formula; space group; system; functional; remark; substitution energy E_sub [eV]
In4AlAsSb4; Imm2, orthorhombic; Ge incorporated on the Sb sublattice (GeSb) (site 2 of 4), 1 in 12; SOGGA11; doubtful: it includes the strain energy of another functional's geometry; 0.44
CaRh2Ge2; I4/mmm, tetragonal; Hf incorporated on the Ca sublattice (HfCa), 1 in 5; vdW-DF2; -; 2.27
Y2Ru2BSi2; C2/m, monoclinic; C incorporated on the B sublattice (CB), 1 in 4; r2SCAN+D3(BJ)-ATM; -; 0.19
Ca2Rh3Pt; R-3m, rhombohedral; Co incorporated on the Rh sublattice (CoRh), 1 in 12; PET-OMat-S (machine-learned potential); -; 0.68
ScAs3S6; P21/m, monoclinic; Si incorporated on the As sublattice (SiAs) (site 3 of 3), 1 in 12; HSE06+D3(BJ); doubtful: it includes the strain energy of another functional's geometry; -0.16
YScInN3; P2/m, monoclinic; C incorporated on the N sublattice (CN) (next to 3 In, 1 Sc and 2 Y), 1 in 12; MACE-MPA-0 (machine-learned potential); -; 2.69
InGa5PSb5; P3m1, trigonal; Zn incorporated on the Ga sublattice (ZnGa) (site 1 of 5), 1 in 20; r²SCAN; doubtful; 0.31
CaAl2Te4; Cccm; Se substituting for Te (site 2 of 2), 1 in 16; HSE06; doubtful: it includes the strain energy of another functional's geometry; -0.66
beta-Cr2N; -; Al incorporated on the Cr sublattice (AlCr), 1 in 18; rev-vdW-DF2; doubtful: it includes the strain energy of another functional's geometry; -0.01
BaCuSi; P213, cubic; Sr incorporated on the Ba sublattice (SrBa), 1 in 8; GGA-PBEsol; -; 0.02
SrBi2O4; R-3m, rhombohedral; Ge incorporated on the Bi sublattice (GeBi), 1 in 8; PET-OMat-S+D3(BJ) (machine-learned potential); -; -1.27
IrAsTe; P213, cubic; O incorporated on the As sublattice (OAs), 1 in 8; optB88-vdW; doubtful: it includes the strain energy of another functional's geometry; 1.13
ε-FeSi; P213; V substituting for Fe, 1 in 16; SevenNet-0 (machine-learned potential); -; 0.26
Ta2WMoSe8; P3m1, trigonal; Sb incorporated on the Ta sublattice (SbTa) (site 2 of 2), 1 in 6; rVV10; -; 3.62
Nb2WReSe8; Pmm2, orthorhombic; Ta incorporated on the Re sublattice (TaRe), 1 in 4; MACE-MPA-0 (machine-learned potential); doubtful: it includes the strain energy of another functional's geometry; -2.40
NaInGe; F-43m, cubic; Mg incorporated on the Na sublattice (MgNa), 1 in 8; HSE06; doubtful: it includes the strain energy of another functional's geometry; 0.36
LaVN2; P31, trigonal; P incorporated on the N sublattice (P_N), 1 in 18; r2SCAN+rVV10; -; 1.92
stishovite (SiO2); P42/mnm, tetragonal; Pt incorporated on the Si sublattice (PtSi), 1 in 16; r2SCAN+rVV10; -; 7.96
orthorhombic TiPd martensite; -; Hf incorporated on the Ti sublattice (HfTi), 1 in 16; r²SCAN; -; -0.12
CdHg2Zn5S8; P3m1, trigonal; Se incorporated on the S sublattice (SeS) (site 5 of 8), 1 in 24; r2SCAN+D3(BJ)-ATM; -; 0.33
K3ScTa2O9; P-3m1, trigonal; Zr incorporated on the Ta sublattice (ZrTa), 1 in 6; r2SCAN+SOC; -; 1.82
Al2PBi; I-42d; O substituting for P, 1 in 8; r2SCAN+rVV10; -; -1.03
Mg4In3; P63/m, hexagonal; Pb incorporated on the Mg sublattice (PbMg) (next to 9 In and 3 Mg), 1 in 16; AM05; doubtful: it includes the strain energy of another functional's geometry; 0.39
Sc5RhAg4; P4/mmm, tetragonal; Hf incorporated on the Sc sublattice (HfSc) (next to 8 Ag), 1 in 20; GGA-PBEsol; -; 0.80